Calculated properties

We ran DFT-LDA on Sc2InAlN4 [Cmmm, #65] (ε_biax = -3% in the (100) plane) and found that its energy relative to the unstrained cell is 30.86 meV/atom and its mean in-plane stress, positive in tension is -16.12 GPa.
When VTi2SiC4 [P3m1, #156] (under uniaxial strain of -1.5% in the [11-20] direction) is calculated with PET-OMat-S (machine-learned potential), the energy relative to the unstrained cell is 1.780 meV/atom and the uniaxial stress, positive in tension is -3.197 GPa.
When Sc3GeSe2 [Immm, #71] ([100] axis strained by +3%, remaining dimensions unchanged) is calculated with MACE-MPA-0 (machine-learned potential), the energy relative to the unstrained cell is 6.908 meV/atom and the uniaxial stress, positive in tension is 3.436 GPa.
We ran GFN1-xTB (tight binding) on GaAlP2 [P-4m2, #115] (+6.75% [100]/[001] shear strain) and found that its energy relative to the unstrained cell is 15.23 meV/atom and its shear stress is 3.340 GPa.
When In4GaPAs4 [R3m, #160] (ε_biax = +4.5% in the (0001) plane) is calculated with r2SCAN meta-GGA, the energy relative to the unstrained cell is 39.88 meV/atom and the mean in-plane stress, positive in tension is 4.936 GPa.
We ran HSE06 hybrid DFT on Ga3AlN3As [P3m1, #156] (+3.6% [1-100]/[11-20] shear strain) (remark: doubtful) and found that its energy relative to the unstrained cell is 4.845 meV/atom.
We ran mBEEF on BaSr2CaSe4 [P2/m, #10] (under uniaxial strain of -3% in the [100] direction) and found that its energy relative to the unstrained cell is 6.096 meV/atom and its uniaxial stress, positive in tension is -1.898 GPa.
When elemental silicon [C2/m, #12] (ε_biax = +1.5% in the (001) plane) is calculated with r2SCAN meta-GGA, the energy relative to the unstrained cell is 4.950 meV/atom and the mean in-plane stress, positive in tension is 2.490 GPa.
When InN [F-43m] (-0.8% biaxial strain in the (001) plane) is calculated with GFN1-xTB (tight binding), the energy relative to the unstrained cell is 0.739 meV/atom and the mean in-plane stress, positive in tension is -0.847 GPa.
We ran GGA-PBEsol on RbAg2AuS2 [C2/m] (+0.8% biaxial strain in the (010) plane) and found that its energy relative to the unstrained cell is 0.243 meV/atom and its mean in-plane stress, positive in tension is 0.176 GPa.
When Al2BP2As [P3m1, #156] (ε_biax = -1% in the (10-10) plane) is calculated with PET-MAD-S 1.6+D3(BJ) (machine-learned potential), the energy relative to the unstrained cell is 2.556 meV/atom and the mean in-plane stress, positive in tension is -2.252 GPa.
When InGaZnO4 [R3m] (-3% biaxial strain in the (11-20) plane) is calculated with r2SCAN meta-GGA, the energy relative to the unstrained cell is 16.51 meV/atom and the mean in-plane stress, positive in tension is -7.237 GPa.
When BeAl2Te3Se [P1, #1] (under uniaxial strain of +1.5% in the [100] direction) is calculated with r2SCAN meta-GGA, the energy relative to the unstrained cell is 0.856 meV/atom and the uniaxial stress, positive in tension is 0.674 GPa.
We ran r2SCAN+rVV10 on Pb4CdSTe4 [R3m, #160] (+3.6% [11-20]/[1-100] shear strain) and found that its energy relative to the unstrained cell is 2.383 meV/atom and its shear stress is 0.680 GPa.
When HfTe2 [P63mc] (+2% biaxial strain in the (0001) plane) is calculated with r2SCAN+rVV10, the energy relative to the unstrained cell is 6.157 meV/atom and the mean in-plane stress, positive in tension is 1.641 GPa.
When HgTe [F-43m] (-4.5% biaxial strain in the (001) plane, other dimensions held) is calculated with Stillinger-Weber (force field), the energy relative to the unstrained cell is 41.92 meV/atom and the mean in-plane stress, positive in tension is -4.752 GPa.